Simulation summary

Crystal & Space group & System & Functional & Remark & Result \\
\hline
β-silicon nitride & - & substitutional Rh impurity at the Si site (Rh(Si)), total spin moment of 3 μB in the -2 charge state and 2 μB in the -3 charge state, with a metastable structure in the -3 charge state & HISS & one charge is never the lowest (negative U); such barriers missed their lab check, and real ones can be far lower & classical barrier for electron capture at charge state -2 (configuration-coordinate diagram) 0.05 eV; nonradiative electron capture barrier in the Marcus approximation, charge state -2 before capture 0.03 eV \\
monoclinic hafnium oxide & P2₁/c & H–H defect pair (Hᵢ–Hᵢ), total spin moment of 1 μB in the -1 charge state and 0 μB in the -2 charge state, with a metastable structure in the -2 charge state & DD-r²SCAN & one charge is never the lowest (negative U); the pair isn't bound at some charges; one vibration describes it poorly; such barriers missed their lab check, and real ones can be far lower & classical barrier for electron capture at charge state -1 (configuration-coordinate diagram) 0.00 eV; nonradiative electron capture barrier in the Marcus approximation, charge state -1 before capture 0.00 eV \\